RPBE//r²SCAN+rVV10 predicts that the reaction Al(Me2amd)2* + F* + H(Me2amd)(g) → Al(Me2amd)3* + HF(g) (Me2amd = N,N'-dimethylacetamidinate) at a top Al atom (originally bonded to 6 F) on α-AlF3(01-12) at its sixfold site (1.92 nm² cell) (remark: not checked against measurements; a state may be metastable) has an energy change on ligand uptake of 1.42 eV.